Crystal  System  Method  Remark  Result
amorphous SiO2 with 4.1×10¹⁴ OH/cm²  reaction O-H* + HfCl4 → O-HfCl3* + HCl at a full inhibitor layer of benzoic acid (bound by PhCOOH + OH* → C7H5O2* + H2O; 3.4 per nm²), less one molecule per cell,, lateral cell area 1.45 nm², under 10 Pa of gas  transition-state theory on rev-vdW-DF2//r2SCAN+rVV10  not checked against measurements; one patch of a glass that a learned potential made; the slab has a lower form; with estimated vibrations  Arrhenius activation energy for reaction from the adsorbed state (250 °C) 1.13 eV; log10 of the first-order rate constant for reaction of the adsorbed species, in s⁻¹, at 250 °C 2.2; log10(k_rev/s⁻¹) at 250 °C 12.3; log10 of the probability of reaction per gas-surface collision at 250 °C -3.3
amorphous HfO2 with 6.7×10¹⁴ OH/cm²  HfCl4 adsorbed on a full inhibitor layer of 1,2,4-triazole (bound by triazole + OH* → C2H2N3* + H2O; 4.2 per nm²), lateral cell area 1.19 nm², under 10 Pa of gas  transition-state theory on HSE06-D3(BJ)//r2SCAN+rVV10  not checked against measurements; one patch of a glass that a learned potential made; with estimated vibrations  log10 of the equilibrium site occupancy (fraction of sites) by the intact molecule at 250 °C, neglecting reactions -0.1
β-Si3N4(0001) with 6.0 Cl and 6.0 NH per nm²  reaction N-H* + RuCp2 → N-Ru(C5H5)* + CpH (RuCp2 = bis(cyclopentadienyl)ruthenium), 1.50 nm² cell, gas at 10 Pa  transition-state theory on ωB97M-V//r2SCAN+rVV10  r2SCAN+rVV10 missed its lab check on sticking probabilities; a higher saddle may lie on the way  Arrhenius activation energy for reaction from the adsorbed state (250 °C) 5.10 eV; log10 of the first-order rate constant for reaction of the adsorbed species, in s⁻¹, at 250 °C -36.5; log10 of the probability of reaction per gas-surface collision at 250 °C -48.8
clean TiN (100) facet  hydridodimethylaluminium adsorbed on a full inhibitor layer of butanethiol (bound by BuSH → C4H9S* + ½ H2; 5.6 per nm²), less one molecule per cell,, 1.78 nm² surface unit cell  optB88-vdW//r2SCAN+rVV10  not checked against measurements; the reference layer relaxed to a lower form  molecular adsorption energy (negative if bound) -1.10 eV
clean rhodium (111) surface  reaction [C6H6N]* + MoO2Cl2 → Cl* + [C6H6N]MoO2Cl at a full inhibitor layer of aniline (bound by aniline → C6H6N* + ½ H2; 3.0 per nm²), lateral cell area 0.99 nm², under 10 Pa of gas  transition-state theory on rev-vdW-DF2//r2SCAN+rVV10  not checked against measurements; an unconfirmed saddle; its electronic state is in doubt; r2SCAN+rVV10's magnetism here may be an artefact; with estimated vibrations  Arrhenius activation energy for reaction from the adsorbed state (400 °C) 0.99 eV; log10 of the first-order rate constant for reaction of the adsorbed species, in s⁻¹, at 400 °C 5.8; log10(k_rev/s⁻¹) at 400 °C 11.8; log10 of the probability of reaction per gas-surface collision at 400 °C -5.7
clean ruthenium (0001) surface  reaction C4H7O2* + H2O → nPrCOOH + OH* at a full inhibitor layer of butanoic acid (bound by nPrCOOH → C4H7O2* + ½ H2; 6.3 per nm²), 1.57 nm² surface unit cell  rev-vdW-DF2//r2SCAN+rVV10  r2SCAN+rVV10 missed its lab check on layers' densities and losses; includes a rearrangement of the surface; the saddle may be that of another motion  energy barrier with respect to the adsorbed state 1.13 eV
clean copper (100) surface  tetrakis(dimethylamido)hafnium adsorbed on a full inhibitor layer of aniline (bound by aniline → C6H6N* + ½ H2; 3.9 per nm²), less one molecule per cell,, lateral cell area 1.01 nm², under 10 Pa of gas  transition-state theory on r2SCAN+rVV10  not checked against measurements; with estimated vibrations  log10 of the equilibrium site occupancy (fraction of sites) by the intact molecule at 250 °C, neglecting reactions -5.7
OH/H-terminated Si0.5Ge0.5(100) (Si-OH and Ge-H on every dimer, alternating from side to side along the row)  reaction Ge-H* + Ru(EtCp)2 → Ge-Ru(EtCp)* + EtCpH (Ru(EtCp)2 = bis(ethylcyclopentadienyl)ruthenium) at a full inhibitor layer of (dimethylamino)trimethylsilane (bound by SiMe3(NMe2) + H* → SiC3H9* + C2H7N; 3.3 per nm²), less one molecule per cell,, lateral cell area 1.22 nm², under 10 Pa of gas  transition-state theory on rev-vdW-DF2//r2SCAN+rVV10  not checked against measurements; a higher saddle may lie on the way; from a constrained structure, not a true saddle; one random arrangement of the alloy; with estimated vibrations  log10 of the first-order rate constant for reaction of the adsorbed species, in s⁻¹, at 250 °C -21.4
wurtzite CoO(0001) with 5.7 bridging OH per nm² (a model of cobalt's native oxide)  reaction Ru(tmm)(CO)3 → C7H5O3Ru* + H* (by C-H scission, and then H2O leaves to the gas; Ru(tmm)(CO)3 = tricarbonyl(trimethylenemethane)ruthenium) at a full inhibitor layer of 3-hexyne (bound by hexyne + H* → C6H11*; 2.8 per nm²), 1.40 nm² cell, gas at 10 Pa  transition-state theory on r2SCAN+rVV10  not checked against measurements; with estimated vibrations  Arrhenius desorption energy E_des of the gaseous product, T = 250 °C 1.27 eV; log10 of the frequency factor for desorption of the gaseous product in s⁻¹ at 250 °C 16.8; log10 of the first-order rate constant for desorption of the gaseous product in s⁻¹ at 250 °C 4.5
amorphous MoO3 with 4.1 OH per nm² (a model of molybdenum's native oxide), carrying the product of Ru(cymene)(chd) → Ru(cymene)* + chd  reaction Ru(cymene)* + H2 → Ru(H2)* + cymene, lateral cell area 1.46 nm², under 10 Pa of gas  transition-state theory on optB88-vdW//r2SCAN+rVV10  not checked against measurements; a lower path may exist; from a constrained structure, not a true saddle; includes a rearrangement of the surface; one patch of a glass that a learned potential made; the precursor's own reaction is doubtful; with estimated vibrations  Arrhenius activation energy for reaction from the adsorbed state (250 °C) 1.14 eV; log10 of the first-order rate constant for reaction of the adsorbed species, in s⁻¹, at 250 °C 3.2
OH/H-terminated Si(100)-(2×1) (one of each per dimer, all OH on the same side of the dimer row)  reaction O-H* + Hf(MeCp)2Me(OMe) → O-Hf(MeCp)2(OMe)* + CH4 (Hf(MeCp)2Me(OMe) = methoxo(methyl)bis(methylcyclopentadienyl)hafnium), 1.18 nm² surface unit cell  ωB97M-V//r2SCAN+rVV10  not checked against measurements  adsorbed-product state energy with respect to the isolated reactants -2.87 eV; overall reaction energy, separated reactants to separated products -2.68 eV; ΔE_des (gaseous product) 0.19 eV
amorphous Al2O3 with 7.2×10¹⁴ OH/cm²  reaction O-H* + MoCl5 → O-MoCl4* + HCl at a full inhibitor layer of FC6H4NH2 (bound by FC6H4NH2 + OH* → C6H5NF* + H2O; 3.6 per nm²), less one molecule per cell,, 1.11 nm² surface unit cell  optB88-vdW//r2SCAN+rVV10  not checked against measurements; one patch of a glass that a learned potential made; the slab has a lower form  transition-state energy relative to the separated reactants -0.52 eV; energy barrier with respect to the adsorbed state 0.70 eV; ΔE_TS = E_TS(with inhibitor) − E_TS(without inhibitor), best site on each surface 0.71 eV
bare W(110)  reaction Hf(NMe2)4 → C8H23HfN4* + H* (by C-H scission; Hf(NMe2)4 = tetrakis(dimethylamido)hafnium) at a full inhibitor layer of phenylphosphonic acid (bound by PhPO3H2 → PC6H6O3* + ½ H2; 2.0 per nm²), 1.48 nm² cell  r2SCAN+rVV10  an unconfirmed saddle; other bonds change too  atoms-in-molecules (AIM) charge of the reacting W atom at the transition state 0.18 e; atoms-in-molecules (AIM) charge of the reacting C atom at the transition state 0.30 e; atoms-in-molecules (AIM) charge of the reacting H atom at the transition state -0.30 e
clean TiC (100) facet  reaction RuO4 → RuO2* + O* + O*, 1.21 nm² surface unit cell  r2SCAN+rVV10  not checked against measurements; the path was followed in a higher electronic state  adsorbed-product state energy with respect to the isolated reactants -5.79 eV
bare Mo(110)  reaction MoO2Cl2 → MoO2Cl* + Cl* at a full inhibitor layer of (dimethylamino)dimethyl(3,3,3-trifluoropropyl)silane (bound by SiMe2(C2H4CF3)(NMe2) → SiC7H15NF3* + ½ H2; 2.0 per nm²), 1.54 nm² cell  r2SCAN+rVV10  not checked against measurements; other bonds change too; the inhibitors move aside, over an unknown barrier  adsorbed-product state energy with respect to the isolated reactants -5.18 eV
amorphous WO3 with 4.1 OH per nm² (a model of tungsten's native oxide)  tricarbonyl(trimethylenemethane)ruthenium adsorbed on a full inhibitor layer of 3-hexyne (bound by hexyne + H* → C6H11*; 2.7 per nm²), less one molecule per cell,, 1.46 nm² cell  rev-vdW-DF2//r2SCAN+rVV10  not checked against measurements; one patch of a glass that a learned potential made  molecular adsorption energy (negative if bound) -0.59 eV